{"formula": "the gas-phase ligand exchange SnCl2 + AlH(CH3)2 → SnHCl + Al(CH3)2Cl", "xc": "ωB97X-D3(BJ)", "Sn-H distance (new bond in the first product) [Å]": 1.77, "Sn-H Mayer bond order (new bond in the first product)": 0.96, "Hirshfeld charge on the Sn in the first product [e]": 0.39, "Al-Cl distance (new bond in the second product) [Å]": 2.11, "Al-Cl Mayer bond order (new bond in the second product)": 1.14, "Hirshfeld charge on the Al in the second product [e]": 0.58}